Calculated properties

Formula, Symmetry, Case, Functional, Conduction band minimum below the vacuum level [eV]
Co2Sn3Te3, R-3, "(11-20) surface, ending in Te over Sn3Te2, from the bulk band edges", r²SCAN, 4.02
Ag2ZnSiO4, Pc, "(011) surface, ending in half a plane of Ag over Ag and O, from the bulk band edges", r²SCAN, 4.49
Cu2HgSiTe2Se2, Fmm2, "(111) surface, ending in half a plane of Hg over Te, from the bulk band edges", r2SCAN+rVV10, 4.40
cesium tellurate (Cs2TeO4), Pnma, "(001) face, Cs-terminated, with 2 O beneath, from the bulk band edges", r²SCAN, 2.08
Sr2SnS4, Ama2, "(100) face, terminated by half a plane of Sr, with S beneath, from the bulk band edges", HSE, 2.01
Sr3Cu2Fe2O5S2, I4/mmm, "(001) face, terminated by half a plane of Cu, with S beneath, from the bulk band edges", HSE, 3.25
calcite calcium carbonate, -, "(10-14) face, O-terminated, with CaCO beneath, from the bulk band edges", r²SCAN, 0.75
parawollastonite (CaSiO3), P21/c, "(10-2) surface, ending in O (out of Ca2O) over 2 Ca (out of Ca2O) and O, from the bulk band edges", r²SCAN, 0.45
ZnCoF6, R-3, "(0001) face, terminated by half a plane of Zn, with 3 F beneath, from the bulk band edges", r2SCAN+U, 8.45
CaMg5As4, P-3m1, "(10-12) face, Mg-terminated, with Mg and As beneath, from the bulk band edges", r²SCAN, 2.29
Al2SbAs, I-42d, "(101) surface, ending in half a plane of Al over As, from the bulk band edges", r2SCAN+rVV10, 3.61
PbZr3O8, I-42m, "(114) face, terminated by half a plane of O, with 2 O (out of 3 O) and PbZr beneath, from the bulk band edges", HSE, 4.93
Ba2SrTeO6, C2/m, "(11-1) face, O-terminated, with 2 Ba beneath, from the bulk band edges", HSE, -0.08
Cs3(B12H12)Br, R-3m, "(10-11) face, terminated by half a plane of Cs2Br, with H beneath, from the bulk band edges", r²SCAN, 0.40
antifluorite lithium selenide, -, "(111) face, Li-terminated, with Se beneath, from the bulk band edges", HSE, 1.20
Sr4SnSe5, I4, "(110) face, SnSe-terminated, with SrSe beneath, from the bulk band edges", HSE, 2.96
Hg2BeTe3, Cmc2_1, "(110) face, HgBeTe-terminated, with Te beneath, from the bulk band edges", HSE, 4.11
ordered Mg0.25Cd0.75Se, P-43m, "(210) face, terminated by Cd (out of MgCd), with half a plane of Se, half a plane of Cd and 2 Se beneath, from the bulk band edges", HSE, 4.13
Ba4Zr3O10, I4/mmm, "(100) face, Ba4Zr3O10-terminated, with Ba4Zr3O10 beneath, from the bulk band edges", HSE, 0.58
Sn2Se3S, P-1, "(-111) surface, ending in 2 Se over 2 Sn, from the bulk band edges", r2SCAN+rVV10, 5.56
PbC2O4·2H2O, Pnma, "(010) face, terminated by 2 O, with CH2 beneath, from the bulk band edges", r2SCAN+rVV10, 3.74
Ba2GaSbS5, Pnma, "(100) face, S-terminated, with Sb beneath, from the bulk band edges", r2SCAN+rVV10, 3.68
α-hafnium oxide phosphate, C2/m, "(001) face, HfO3-terminated, with OP beneath, from the bulk band edges", r²SCAN, 1.13
double perovskite Ba2CaMoO6, -, "(111) face, terminated by half a plane of Ca, with Ba beneath, from the bulk band edges", HSE, 0.47